Within PBEsol, Y6In3O2 (I4/mmm) is found to have a lowest optical phonon frequency at Γ (imaginary shown as negative) of 47.45 cm-1.
Ti2GeO6 (No. 15) was studied in PBEsol, where its lowest optical phonon frequency at Γ (imaginary shown as negative) equals 14.86 cm-1.
Within MEAM (force field), Co6V7 (No. 166) is found to have a lowest optical phonon frequency at Γ (imaginary shown as negative) of 97.85 cm-1.
Within PBEsol, Al5Co2Ta (No. 139) is found to have a lowest optical phonon frequency at Γ (imaginary shown as negative) of 134.3 cm-1.
WTi4 (No. 11) was studied in PBEsol, where its lowest optical phonon frequency at Γ (imaginary shown as negative) equals 57.78 cm-1.
SnCs2Cl4Br2 (No. 139) was studied in PET-MAD-S 1.6 (machine-learned potential), where its lowest optical phonon frequency at Γ (imaginary shown as negative) equals 37.26 cm-1.
Within PBEsol, Sn2Sc6O (No. 164) is found to have a lowest optical phonon frequency at Γ (imaginary shown as negative) of 107.6 cm-1.
Within PET-OMat-S (machine-learned potential), Al3Ni3PtCo (No. 99) is found to have a lowest optical phonon frequency at Γ (imaginary shown as negative) of 88.91 cm-1.
Within PBEsol, MgRhCoSi (F-43m) is found to have a lowest optical phonon frequency at Γ (imaginary shown as negative) of 209.6 cm-1.
Within PET-MAD-S 1.6 (machine-learned potential), Zn2WTi5 (No. 139) is found to have a lowest optical phonon frequency at Γ (imaginary shown as negative) of 98.66 cm-1.
Ag2Au2La (No. 139) was studied in PBEsol, where its lowest optical phonon frequency at Γ (imaginary shown as negative) equals 67.12 cm-1.
TiWTa2C4 (No. 119) was studied in PET-MAD-S 1.6 (machine-learned potential), where its lowest optical phonon frequency at Γ (imaginary shown as negative) equals 57.68 cm-1.
NiTiSc (No. 62) was studied in PBEsol, where its lowest optical phonon frequency at Γ (imaginary shown as negative) equals 105.2 cm-1.
Fr2Se (No. 225) was studied in PBEsol, where its lowest optical phonon frequency at Γ (imaginary shown as negative) equals 47.43 cm-1, its average electronic part of the relative permittivity equals 4.084, its orientationally averaged refractive index in the long-wavelength limit equals 2.021 and its optical birefringence (extraordinary minus ordinary) equals 0.000.
Within PET-OMat-S (machine-learned potential), Zn2PtCo (No. 225) is found to have a lowest optical phonon frequency at Γ (imaginary shown as negative) of 147.1 cm-1.
ZnCaSbH (No. 166) was studied in MACE-MPA-0 (machine-learned potential), where its lowest optical phonon frequency at Γ (imaginary shown as negative) equals 64.67 cm-1.
Bi2ScCa (No. 166) was studied in SevenNet-l3i5 (machine-learned potential), where its lowest optical phonon frequency at Γ (imaginary shown as negative) equals 60.66 cm-1.
Within PBEsol, Tl3SeF (No. 11) is found to have a lowest optical phonon frequency at Γ (imaginary shown as negative) of 12.65 cm-1.
Within PET-OMAD-S (machine-learned potential), In2PAs (No. 123) is found to have a lowest optical phonon frequency at Γ (imaginary shown as negative) of 32.42 cm-1.
BiPd2Ca2 (No. 127) was studied in PET-MAD-S 1.6 (machine-learned potential) (remark: doubtful: it relaxed to a cell whose proportions differ from the given one's by over 8%), where its lowest optical phonon frequency at Γ (imaginary shown as negative) equals 35.96 cm-1.
MoGeSi (No. 129) was studied in PBEsol, where its lowest optical phonon frequency at Γ (imaginary shown as negative) equals 141.4 cm-1.
Within MACE-MPA-0 (machine-learned potential), RbAlSbH (R3m) is found to have a lowest optical phonon frequency at Γ (imaginary shown as negative) of 63.50 cm-1.
Within PET-MAD-S 1.6 (machine-learned potential), Cd3Mg2Se3Te2 (No. 160) is found to have a lowest optical phonon frequency at Γ (imaginary shown as negative) of 24.74 cm-1.
Within PBEsol, Au3SbBi2 (No. 63) is found to have a lowest optical phonon frequency at Γ (imaginary shown as negative) of 44.72 cm-1.
Within MACE-MPA-0 (machine-learned potential), Al2Zn2Pd3 (No. 166) is found to have a lowest optical phonon frequency at Γ (imaginary shown as negative) of 67.26 cm-1.
Within MACE-MPA-0 (machine-learned potential), Mo3TaCN (No. 44) is found to have a lowest optical phonon frequency at Γ (imaginary shown as negative) of 72.73 cm-1.
Ti2NbIn (Fm-3m) was studied in PET-OMAD-S (machine-learned potential), where its lowest optical phonon frequency at Γ (imaginary shown as negative) equals 148.7 cm-1.
Within MACE-MPA-0 (machine-learned potential), NiRhYB2C (No. 119) is found to have a lowest optical phonon frequency at Γ (imaginary shown as negative) of 105.8 cm-1.
NiNb5 (No. 65) was studied in PBEsol, where its lowest optical phonon frequency at Γ (imaginary shown as negative) equals 99.20 cm-1.
GaRh2Ta (No. 123) was studied in PET-OMat-S (machine-learned potential), where its lowest optical phonon frequency at Γ (imaginary shown as negative) equals 112.2 cm-1.
Within SevenNet-0 (machine-learned potential), NiNb2As (No. 11) is found to have a lowest optical phonon frequency at Γ (imaginary shown as negative) of 89.81 cm-1.
Y6C2NTe3 (No. 12) was studied in PBEsol, where its lowest optical phonon frequency at Γ (imaginary shown as negative) equals 97.26 cm-1.